Computed values

Task: estimate the r²SCAN with HSE06 band edges result for the bismuth–CdZnTe$_2$(110) interface (remark: this method failed a lab check: a barrier's change between two contacts on one III–V crystal; this method failed a lab check: a barrier's change between two nitrides or other such compounds on Si or Ge).
Answer: Schottky barrier to the conduction band 0.772 eV and Schottky barrier to the valence band 0.705 eV

Q: What does r²SCAN+rVV10 with HSE06 band edges give for face-centered cubic thorium(100)/orthorhombic InGaN$_2$(100) [wurtzite (11-20)] (remark: this method failed a lab check: a barrier's change between two metals on one substrate)?
A: The Schottky barrier to the conduction band is -0.0734 eV and the Schottky barrier to the valence band is 1.67 eV.

Task: estimate the r²SCAN with HSE06 band edges result for the strontium–gallium phosphide (110) interface (remark: this method failed a lab check: a barrier's change between two contacts on one III–V crystal; this method failed a lab check: a barrier's change between two nitrides or other such compounds on Si or Ge).
Answer: Schottky barrier to the conduction band 1.07 eV and Schottky barrier to the valence band 1.16 eV

Task: estimate the r²SCAN+rVV10 with HSE06 band edges result for the cobalt aluminide (110)/polar orthorhombic hafnia-type zirconia(210) interface.
Answer: Schottky barrier to the conduction band 1.69 eV

Q: What does r²SCAN+rVV10 with HSE06 band edges give for face-centered cubic aluminum(111)/cubic antiperovskite Ca$_3$PN(100), coincidence cell 4 (remark: this method failed a lab check: a barrier's change between two metals on one substrate)?
A: The Schottky barrier to the conduction band is 1.07 eV and the Schottky barrier to the valence band is 0.548 eV.

Task: estimate the r²SCAN+rVV10 with HSE06 band edges result for face-centered cubic gold(111)/tetragonal MgAs$_4$(101) (remark: this method failed a lab check: a barrier's change between two metals on one substrate).
Answer: Schottky barrier to the conduction band 0.684 eV and Schottky barrier to the valence band 0.719 eV

Task: estimate the r²SCAN+rVV10 with HSE06 band edges result for hexagonal neodymium(0001)/rhombohedral ScAlCO(11$\bar{2}$0) (remark: this method failed a lab check: a barrier's change between two metals on one substrate; 4f levels left out).
Answer: Schottky barrier to the conduction band 0.406 eV and Schottky barrier to the valence band 0.763 eV

Task: estimate the r²SCAN+rVV10 with HSE06 band edges result for P-6m2 WC(10-11) on P21/m In6S7(001) (remark: this method failed a lab check: a barrier's change between two metals on one substrate).
Answer: Schottky barrier to the conduction band 0.108 eV and Schottky barrier to the valence band 0.597 eV

Task: estimate the r²SCAN+rVV10 with HSE06 band edges result for Pnma IrSi(010) on I41/amd NbBO4(100) (remark: this method failed a lab check: a barrier's change between two metals on one substrate).
Answer: Schottky barrier to the conduction band 0.496 eV and Schottky barrier to the valence band 3.81 eV

Q: What does r²SCAN+rVV10 with HSE06 band edges give for cubic scandium trialuminide (100)/hexagonal gallium(II) sulfide (0001) (remark: this method failed a lab check: a barrier's change between two metals on one substrate)?
A: The Schottky barrier to the conduction band is 0.320 eV and the Schottky barrier to the valence band is 1.96 eV.

Q: What does r²SCAN+rVV10 with HSE06 band edges give for single-layer tin monosulfide supported on iron(110) (remark: the sheet didn't stay whole; this method failed a lab check: a barrier's change between two contacts, against spectra)?
A: The Schottky barrier to the conduction band is 1.13 eV and the Schottky barrier to the valence band is 1.00 eV.

Q: What does r²SCAN+rVV10 with HSE06 band edges give for P42/mnm IrO2(100) on Pna21 CdP2(100) (remark: this method failed a lab check: a barrier's change between two metals on one substrate)?
A: The Schottky barrier to the conduction band is 1.25 eV and the Schottky barrier to the valence band is 0.868 eV.